DFT results

1. cubic Ga4Bi3As (P-43m), (100)-oriented surface: r²SCAN+rVV10 E_surf 0.64 J/m2
2. tetragonal Er2MgSi2 (P4/mbm), (201)-oriented surface: r2SCAN E_surf 1.39 J/m2
3. CaEuAgSi3 (Fmmm), (010) surface: r2SCAN E_surf 1.09 J/m2
4. La2Pd4Ge3As (P4mm), (103) surface: r2SCAN E_surf 0.96 J/m2
5. cubic Fe13Ge3 (Pm-3m), (111)-oriented surface: r2SCAN E_surf 2.14 J/m2
6. tetragonal ZrSiO4 (I41/amd), (110)-oriented surface: r2SCAN E_surf 1.41 J/m2
7. tetragonal BaZnAsF (P4/nmm), (102)-oriented surface: r2SCAN E_surf 0.49 J/m2
8. Ti3SnO8 (P2), (010) surface: r2SCAN E_surf 1.33 J/m2